Simulation summary

Task: estimate the r²SCAN result for CdHgSSe (Pmm2) (+2.4% biaxial strain in the (001) plane).
Answer: a 4.377 Å, lattice parameter b 4.383 Å, unit-cell parameter c 5.789 Å, ρ 6.340 g/cm³, average nearest-neighbour interatomic distance 2.600 Å and smallest first-neighbour distance of sulfur 2.572 Å

Task: estimate the PBEsol result for orthorhombic Au<sub>3</sub>InNi<sub>3</sub>Sn (#25).
Answer: a 2.917 Å, lattice parameter b 7.567 Å, unit-cell parameter c 6.031 Å, ρ 12.48 g/cm³ and average nearest-neighbour interatomic distance 2.525 Å

Task: estimate the PBE result for orthorhombic N<sub>4</sub>Nb<sub>3</sub>Ta (#25) (+3% [010] uniaxial strain).
Answer: a 2.897 Å, lattice parameter b 3.000 Å, unit-cell parameter c 10.27 Å, ρ 9.596 g/cm³, average nearest-neighbour interatomic distance 2.244 Å and smallest first-neighbour distance of tantalum 2.236 Å

Q: What does PBEsol give for tetragonal O<sub>6</sub>Pb<sub>2</sub>TiZr (#87) (-1% biaxial strain parallel to (110))?
A: The a is 5.648 Å, the unit-cell parameter c is 8.038 Å, the ρ is 8.412 g/cm³, the average nearest-neighbour interatomic distance is 2.096 Å, the smallest first-neighbour distance of oxygen is 1.943 Å and the longest O–neighbour distance in the first coordination sphere is 2.099 Å.